Pb₂LuSbO₆ (Fm3̄m) | r2SCAN meta-GGA | ε∞ (r2SCAN): 5.62
Ca₂PdGe₂ (Immm) | r2SCAN meta-GGA | volume per atom: 21.8 Å³ per atom
Pd₃Br₂Cl₄ (C2/m) | r2SCAN meta-GGA | density ρ: 4.30 g/cm³ | formation energy ΔEcp relative to the most competing phases: 31 meV/atom | cohesive energy: 2.80 eV/atom
LiSc₂Ir (Fm3̄m) | r2SCAN meta-GGA | density ρ: 6.93 g/cm³ | cohesive energy: 4.88 eV/atom | Fermi-level density of states: 0.59 per eV per atom
BeBrF (Cmc2₁) | r2SCAN+rVV10 | energy per unit area required to peel a layer from the bulk: 10.8 meV Å⁻²
MgZr₅V₄F₃₀ (P1̄) | r2SCAN+U | volume per atom: 16.4 Å³ per atom
rubidium hexabromoplatinate (P3̄m1) | HSE06 hybrid DFT | calculated Eg: 2.29 eV
N₂S₅O₇ (P1) | r2SCAN+D4 | enthalpy of formation: -0.56 eV/atom
YPd₂Si₂ (I4/mmm) | r2SCAN meta-GGA | magnetization M: 0.00 μB/atom
LiCrVF₆ (P4₂nm) | r2SCAN+rVV10 (remark: the magnetic order is undecided) | maximum magnetic moment on an individual atom: 2.53 Bohr magnetons | μ_0M_s: 0.71 T | energy gain of the FM state over the most stable alternative spin configuration: 1 meV per magnetic atom
Pt₅Sn (P3̄m1) | DFT (PBE) | magnetization M: 0.00 μB/atom
CsBrF6 (P63mc) | DFT (PBE) | calculated smallest direct gap: 4.15 eV
LaSc(BO3)2 (R-3) | DFT (PBE) | magnetization M: 0.00 μB/atom
K₂LiCrI₆ (C2/m) | r2SCAN+rVV10 (remark: the magnetic order is undecided) | magnetization M: 0.31 μB/atom
NaCl-type copper(I) chloride | HSE06 hybrid DFT | calculated smallest direct gap: 4.23 eV; vs experimental value: CuCl (F-43m): band gap = 3.5 eV (direct)
thallium tantalum selenide (I4̄3m) | HSE06 hybrid DFT | calculated smallest direct gap: 2.97 eV | density ρ: 7.14 g/cm³ | formation energy ΔEcp relative to the most competing phases: -61 meV/atom